vdW-DF-cx predicts that trigonal BaLaPd2P2 (P-3m1, no. 164) has a DOS near EF (about ±0.2 eV) of 0.265 states/eV per atom.
PBEsol+SOC gives tetragonal MnPd (P4/mmm, no. 123) (at 3 GPa) (remark: not the ground state; doubtful: the average over energy may be far from the value at the Fermi level itself, and can even change the other way) a DOS near EF (about ±0.2 eV) of 0.507 states/eV per atom.